Crystal	Case	Functional	Remark	Result
amorphous InGaO_x (In/Ga = 3/1)	Ga atom (neighbours O at 1.78, 1.83 and 1.87 Å; nearest metal Ga at 3.00 Å; 1.4 Å from the defect) with the most spin in its sphere at an O vacancy with one H 3.9 Å away (charge 0; as H on metal; the missing O was bonded to 1 In and 2 Ga; the metals nearest to the vacant site are Ga at 1.4 Å, In at 2.2 Å, In at 2.5 Å, In at 2.6 Å and In at 3.6 Å)	r²SCAN	a learned potential made the glass; this form is never the stable one in HSE06	spin-up minus spin-down s-electron count in the atomic PAW sphere 0.059 electrons; p-projected spin density integrated over the atomic PAW sphere 0.093 electrons; local d spin magnetization in the PAW sphere 0.012 electrons
non-crystalline InGaZnO4	H atom (neighbours Zn at 1.70 Å (which has 4 O), Zn at 1.86 Å (4 O); nearest O at 2.69 and 2.71 Å) at an O vacancy holding one H (charge 0; as H on metal; the missing O was bonded to 1 In, 1 Ga and 2 Zn; nearest metals Zn at 2.0 Å, Zn at 2.0 Å, Ga at 2.5 Å, In at 2.6 Å and Ga at 3.3 Å)	HSE06 on r²SCAN geometries	a learned potential made the glass; this form is never the stable one in HSE06	spin-up minus spin-down s-electron count in the atomic PAW sphere 0.001 electrons
amorphous In-Ga-Zn-O (In:Ga:Zn = 2:1:1)	Ga atom (neighbours O at 1.79, 1.82 and 1.84 Å; H at 1.73 Å; nearest metal Zn at 3.15 Å; 1.73 Å from the defect) at an O vacancy holding one H (charge 0; as H on metal; the missing O was bonded to 2 In and 1 Ga; nearest metals In at 1.7 Å, Ga at 2.0 Å, In at 2.2 Å, Zn at 3.8 Å and In at 3.9 Å)	LAK on r²SCAN geometries	a learned potential made the glass; it may ionize in a larger cell; this form is never the stable one in HSE06	spin-up minus spin-down s-electron count in the atomic PAW sphere 0.009 electrons; p-projected spin density integrated over the atomic PAW sphere 0.026 electrons; local d spin magnetization in the PAW sphere 0.006 electrons
amorphous Ga2O3	Ga atom (neighbours O at 1.86, 1.99, 2.02 and 2.03 Å; nearest metal Ga at 2.92 Å; 1.67 Å from the defect) with the most spin in its sphere at an O vacancy holding one H (charge 0; as H on metal; the missing O was bonded to 3 Ga; nearest metals Ga at 1.5 Å, Ga at 1.7 Å, Ga at 2.7 Å, Ga at 2.8 Å and Ga at 3.4 Å)	r²SCAN	a learned potential made the glass; this form is never the stable one in HSE06	spin-up minus spin-down s-electron count in the atomic PAW sphere 0.126 electrons; p-projected spin density integrated over the atomic PAW sphere 0.105 electrons; local d spin magnetization in the PAW sphere 0.009 electrons
amorphous GaZnO_x (Ga/Zn = 1/1)	O atom (neighbours Ga at 1.90 Å (which has 3 O), Ga at 1.95 Å (4 O), Zn at 1.99 Å (4 O), Zn at 2.15 Å (4 O); 1.58 Å from the defect) at an O vacancy (charge +1; the missing O was bonded to 2 Ga and 1 Zn; nearest metals Ga at 1.6 Å, Ga at 2.0 Å, Zn at 2.4 Å, Zn at 3.1 Å and Zn at 3.2 Å)	r²SCAN	a learned potential made the glass; this form is never the stable one in HSE06	spin-up minus spin-down s-electron count in the atomic PAW sphere 0.005 electrons; p-projected spin density integrated over the atomic PAW sphere 0.049 electrons
amorphous InZnO_x (In/Zn = 1/2)	In atom (neighbours O at 2.08, 2.09, 2.22 and 2.27 Å; nearest metal Zn at 2.97 Å; 1.92 Å from the defect) with the most spin in its sphere at an O vacancy with one H 3.9 Å away (charge 0; as H on metal; the missing O was bonded to 1 In and 3 Zn; the metals nearest to the vacant site are In at 1.9 Å, Zn at 1.9 Å, In at 2.4 Å, In at 2.6 Å and Zn at 3.2 Å)	LAK on r²SCAN geometries	a learned potential made the glass; it may ionize in a larger cell; this form is never the stable one in HSE06	spin-up minus spin-down s-electron count in the atomic PAW sphere 0.060 electrons; p-projected spin density integrated over the atomic PAW sphere 0.047 electrons; local d spin magnetization in the PAW sphere 0.005 electrons
amorphous In-Ga-Zn-O (In:Ga:Zn = 3:1:2)	O atom (neighbours Zn at 1.98 Å (which has 4 O), Zn at 2.08 Å (4 O), In at 2.14 Å (3 O), In at 2.21 Å (6 O); 3.0 Å from the defect) at an O vacancy holding one H (charge 0; as H on metal; the missing O was bonded to 2 In and 1 Ga; nearest metals Ga at 1.8 Å, In at 2.4 Å, In at 2.5 Å, Ga at 3.1 Å and Zn at 3.2 Å)	HSE06 on r²SCAN geometries	a learned potential made the glass; it may ionize in a larger cell; this form is never the stable one in HSE06	spin-up minus spin-down s-electron count in the atomic PAW sphere 0.005 electrons; p-projected spin density integrated over the atomic PAW sphere 0.045 electrons
amorphous In-Ga oxide (In:Ga = 1:2)	In atom (neighbours O at 2.13, 2.13, 2.14, 2.20, 2.21 and 2.31 Å; nearest metal Ga at 3.00 Å; 5.85 Å from the defect) at an O vacancy holding one H (charge 0; as H on metal; the missing O was bonded to 1 In and 2 Ga; nearest metals Ga at 1.8 Å, Ga at 1.9 Å, In at 2.5 Å, In at 3.3 Å and Ga at 3.4 Å)	LAK on r²SCAN geometries	a learned potential made the glass; this form is never the stable one in HSE06	spin-up minus spin-down s-electron count in the atomic PAW sphere 0.002 electrons; p-projected spin density integrated over the atomic PAW sphere 0.002 electrons; local d spin magnetization in the PAW sphere 0.001 electrons
amorphous GaZnO_x (Ga/Zn = 1/2)	O atom (neighbours Zn at 1.88 Å (which has 2 O), Zn at 1.99 Å (4 O), Zn at 2.10 Å (5 O), Zn at 2.13 Å (4 O); 2.88 Å from the defect) at an O vacancy holding one H (charge 0; as H on metal; the missing O was bonded to 2 Ga and 1 Zn; nearest metals Zn at 1.6 Å, Ga at 1.9 Å, Ga at 2.1 Å, Zn at 3.1 Å and Zn at 3.5 Å)	HSE06 on r²SCAN geometries	a learned potential made the glass; this form is never the stable one in HSE06	spin-up minus spin-down s-electron count in the atomic PAW sphere 0.003 electrons; p-projected spin density integrated over the atomic PAW sphere 0.052 electrons
amorphous InZnO_x (In/Zn = 2/1)	Zn atom (neighbours O at 1.93, 1.95 and 2.05 Å; H at 1.72 Å; nearest metal Zn at 2.81 Å; 1.72 Å from the defect) at an O vacancy with one H 3.3 Å away (charge 0; as H on metal; the missing O was bonded to 1 In and 2 Zn; the metals nearest to the vacant site are In at 2.0 Å, In at 2.0 Å, In at 2.6 Å, In at 2.7 Å and In at 3.8 Å)	r²SCAN	a learned potential made the glass; it may ionize in a larger cell; this form is never the stable one in HSE06	spin-up minus spin-down s-electron count in the atomic PAW sphere 0.005 electrons; p-projected spin density integrated over the atomic PAW sphere 0.011 electrons; local d spin magnetization in the PAW sphere 0.006 electrons
amorphous In-Ga-Zn-O (In:Ga:Zn = 10:1:1)	In atom (neighbours O at 2.06, 2.07, 2.12, 2.16 and 2.17 Å; nearest metal In at 3.14 Å; 4.66 Å from the defect) at an O vacancy holding one H (charge 0; as H on metal; the missing O was bonded to 3 In and 1 Ga; nearest metals Ga at 1.8 Å, In at 2.3 Å, In at 2.5 Å, In at 2.8 Å and In at 3.5 Å)	LAK on r²SCAN geometries	a learned potential made the glass; it may ionize in a larger cell; this form is never the stable one in HSE06	spin-up minus spin-down s-electron count in the atomic PAW sphere 0.003 electrons; p-projected spin density integrated over the atomic PAW sphere 0.003 electrons; local d spin magnetization in the PAW sphere 0.001 electrons
amorphous In-Ga-Zn-O (In:Ga:Zn = 1:3:6)	In atom (neighbours O at 2.08, 2.21, 2.23, 2.24, 2.25 and 2.25 Å; nearest metal Zn at 3.08 Å; 5.99 Å from the defect) at an O vacancy holding one H (charge 0; as H on metal; the missing O was bonded to 1 In, 1 Ga and 2 Zn; nearest metals Ga at 1.9 Å, Zn at 2.0 Å, Zn at 2.3 Å, In at 2.8 Å and Ga at 3.6 Å)	LAK on r²SCAN geometries	a learned potential made the glass; it may ionize in a larger cell; this form is never the stable one in HSE06	spin-up minus spin-down s-electron count in the atomic PAW sphere 0.001 electrons; p-projected spin density integrated over the atomic PAW sphere 0.000 electrons; local d spin magnetization in the PAW sphere 0.000 electrons
amorphous GaZnO_x (Ga/Zn = 1/5)	O atom (neighbours Zn at 1.94 Å (which has 3 O), Zn at 1.95 Å (4 O), Zn at 1.98 Å (4 O), Zn at 2.02 Å (4 O); 2.9 Å from the defect) at an O vacancy holding one H (charge 0; as H on metal; the missing O was bonded to 1 Ga and 2 Zn; nearest metals Ga at 1.6 Å, Zn at 1.9 Å, Zn at 1.9 Å, Zn at 2.9 Å and Ga at 3.2 Å)	LAK on r²SCAN geometries	a learned potential made the glass; it may ionize in a larger cell; this form is never the stable one in HSE06	spin-up minus spin-down s-electron count in the atomic PAW sphere 0.006 electrons; p-projected spin density integrated over the atomic PAW sphere 0.057 electrons
amorphous Ga-Zn oxide (Ga:Zn = 5:1)	O atom (neighbours Ga at 1.86 Å (which has 4 O), Ga at 1.93 Å (3 O), Ga at 1.94 Å (5 O); 2.71 Å from the defect) at an O vacancy holding one H (charge 0; as H on metal; the missing O was bonded to 2 Ga and 1 Zn; nearest metals Ga at 1.6 Å, Zn at 2.1 Å, Ga at 2.8 Å, Ga at 3.1 Å and Ga at 3.2 Å)	r²SCAN	a learned potential made the glass; this form is never the stable one in HSE06	spin-up minus spin-down s-electron count in the atomic PAW sphere 0.011 electrons; p-projected spin density integrated over the atomic PAW sphere 0.059 electrons
amorphous InGaO_x (In/Ga = 2/1)	Ga atom (neighbours O at 1.82, 1.87, 1.94 and 1.99 Å; nearest metal Ga at 2.91 Å; 2.08 Å from the defect) at an O vacancy with one H 2.7 Å away (charge 0; as H on metal; the missing O was bonded to 2 In and 2 Ga; the metals nearest to the vacant site are In at 1.9 Å, Ga at 2.1 Å, In at 2.2 Å, Ga at 2.5 Å and Ga at 3.6 Å)	HSE06 on r²SCAN geometries	a learned potential made the glass; this form is never the stable one in HSE06	spin-up minus spin-down s-electron count in the atomic PAW sphere 0.031 electrons; p-projected spin density integrated over the atomic PAW sphere 0.043 electrons; local d spin magnetization in the PAW sphere 0.011 electrons
amorphous In-Ga-Zn-O (In:Ga:Zn = 4:2:3)	In atom (neighbours O at 2.14, 2.15, 2.18, 2.23, 2.23 and 2.37 Å; nearest metal Zn at 3.02 Å; 4.8 Å from the defect) at an O vacancy with one H 2.8 Å away (charge 0; as H on metal; the missing O was bonded to 2 In and 1 Ga; the metals nearest to the vacant site are Ga at 1.8 Å, Ga at 2.3 Å, In at 2.4 Å, Zn at 2.5 Å and In at 2.9 Å)	HSE06 on r²SCAN geometries	a learned potential made the glass; it may ionize in a larger cell; this form is never the stable one in HSE06	spin-up minus spin-down s-electron count in the atomic PAW sphere 0.003 electrons; p-projected spin density integrated over the atomic PAW sphere 0.002 electrons; local d spin magnetization in the PAW sphere 0.001 electrons
amorphous In-Ga-Zn oxide (In:Ga:Zn = 1:1:4)	In atom (neighbours O at 2.10, 2.14, 2.15, 2.16 and 2.36 Å; nearest metal In at 3.23 Å; 3.93 Å from the defect) at an O vacancy with one H 3.6 Å away (charge 0; as H on metal; the missing O was bonded to 2 In and 2 Zn; the metals nearest to the vacant site are In at 1.9 Å, In at 2.2 Å, Zn at 2.3 Å, Zn at 2.5 Å and In at 3.5 Å)	LAK on r²SCAN geometries	a learned potential made the glass; it may ionize in a larger cell; this form is never the stable one in HSE06	spin-up minus spin-down s-electron count in the atomic PAW sphere 0.001 electrons; p-projected spin density integrated over the atomic PAW sphere 0.000 electrons; local d spin magnetization in the PAW sphere 0.000 electrons
amorphous In-Ga-Zn oxide (In:Ga:Zn = 1:4:1)	H atom (neighbours Ga at 1.57 Å (which has 4 O); nearest O at 2.48 and 2.48 Å) at an O vacancy with one H 2.3 Å away (charge 0; as H on metal; the missing O was bonded to 1 In and 2 Ga; the metals nearest to the vacant site are Ga at 1.7 Å, Ga at 2.0 Å, In at 2.2 Å, Zn at 3.1 Å and Ga at 3.2 Å)	LAK on r²SCAN geometries	a learned potential made the glass; this form is never the stable one in HSE06	spin-up minus spin-down s-electron count in the atomic PAW sphere 0.032 electrons
non-crystalline In2O3	O atom (neighbours In at 2.14 Å (which has 5 O), In at 2.21 Å (6 O), In at 2.37 Å (6 O), In at 2.46 Å (5 O), In at 2.65 Å (4 O); 2.51 Å from the defect) at an O vacancy holding one H (charge 0; as H on metal; the missing O was bonded to 4 In; nearest metals In at 2.4 Å, In at 2.5 Å, In at 2.5 Å, In at 2.5 Å and In at 2.6 Å)	LAK on r²SCAN geometries	a learned potential made the glass; it may ionize in a larger cell; this form is never the stable one in HSE06	spin-up minus spin-down s-electron count in the atomic PAW sphere 0.007 electrons; p-projected spin density integrated over the atomic PAW sphere 0.086 electrons
amorphous In-Ga-Zn-O (In:Ga:Zn = 3:2:1)	Zn atom (neighbours O at 1.86, 1.89 and 1.97 Å; nearest metal In at 3.06 Å; 2.17 Å from the defect) at an O vacancy with one H 3.4 Å away (charge 0; as H on metal; the missing O was bonded to 2 In and 2 Ga; the metals nearest to the vacant site are Ga at 1.9 Å, In at 2.0 Å, Zn at 2.2 Å, Ga at 2.9 Å and Zn at 3.7 Å)	r²SCAN	a learned potential made the glass; this form is never the stable one in HSE06	spin-up minus spin-down s-electron count in the atomic PAW sphere 0.007 electrons; p-projected spin density integrated over the atomic PAW sphere 0.009 electrons; local d spin magnetization in the PAW sphere 0.005 electrons
amorphous In-Ga-Zn-O (In:Ga:Zn = 5:1:6)	Zn atom (neighbours O at 1.93, 1.96, 2.02 and 2.07 Å; nearest metal In at 2.86 Å; 4.72 Å from the defect) at an O vacancy with one H 2.4 Å away (charge 0; as H on metal; the missing O was bonded to 2 In and 2 Zn; the metals nearest to the vacant site are In at 1.8 Å, In at 2.0 Å, In at 2.5 Å, Zn at 2.5 Å and Zn at 2.8 Å)	LAK on r²SCAN geometries	a learned potential made the glass; it may ionize in a larger cell; this form is never the stable one in HSE06	spin-up minus spin-down s-electron count in the atomic PAW sphere 0.003 electrons; p-projected spin density integrated over the atomic PAW sphere 0.002 electrons; local d spin magnetization in the PAW sphere 0.002 electrons
amorphous In-Ga-Zn oxide (In:Ga:Zn = 1:3:2)	Zn atom (neighbours O at 1.86 and 1.89 Å; nearest metal Ga at 2.79 Å; 1.39 Å from the defect) at an O vacancy with one H 3.9 Å away (charge 0; as H on metal; the missing O was bonded to 2 Ga and 1 Zn; the metals nearest to the vacant site are Zn at 1.4 Å, Ga at 1.9 Å, Ga at 2.3 Å, Zn at 3.1 Å and Zn at 3.7 Å)	LAK on r²SCAN geometries	a learned potential made the glass; this form is never the stable one in HSE06	spin-up minus spin-down s-electron count in the atomic PAW sphere 0.041 electrons; p-projected spin density integrated over the atomic PAW sphere 0.057 electrons; local d spin magnetization in the PAW sphere 0.019 electrons
amorphous InZnO_x (In/Zn = 5/1)	In atom (neighbours O at 2.13, 2.18, 2.18, 2.18, 2.19 and 2.29 Å; nearest metal In at 3.09 Å; 4.64 Å from the defect) at an O vacancy with one H 2.5 Å away (charge 0; as H on metal; the missing O was bonded to 3 In and 1 Zn; the metals nearest to the vacant site are In at 2.0 Å, In at 2.4 Å, In at 2.5 Å, In at 2.5 Å and Zn at 3.7 Å)	r²SCAN	a learned potential made the glass; it may ionize in a larger cell; this form is never the stable one in HSE06	spin-up minus spin-down s-electron count in the atomic PAW sphere 0.002 electrons; p-projected spin density integrated over the atomic PAW sphere 0.000 electrons; local d spin magnetization in the PAW sphere 0.001 electrons
amorphous InZnO_x (In/Zn = 1/5)	In atom (neighbours O at 2.13, 2.14, 2.15 and 2.20 Å; nearest metal Zn at 2.98 Å; 2.73 Å from the defect) with the most spin in its sphere at an O vacancy holding one H (charge 0; as H on metal; the missing O was bonded to 1 In and 3 Zn; nearest metals Zn at 1.9 Å, Zn at 2.2 Å, Zn at 2.2 Å, In at 2.7 Å and Zn at 3.1 Å)	HSE06 on r²SCAN geometries	a learned potential made the glass; it may ionize in a larger cell; this form is never the stable one in HSE06	spin-up minus spin-down s-electron count in the atomic PAW sphere 0.094 electrons; p-projected spin density integrated over the atomic PAW sphere 0.061 electrons; local d spin magnetization in the PAW sphere 0.010 electrons